GeSi5TaTi2 in C2, no. 5 by PET-MAD-S 1.6 (machine-learned potential) → V/N 14 A^3/atom